When an isolated sheet of CdI2-type stannic selenide (1 layer thick) is calculated with PBEsol+D3, the E_vac − E_CBM is 5.20 eV. As measured, SnSe2 (P-3m1) has an electron affinity of 5.18 eV (n-type).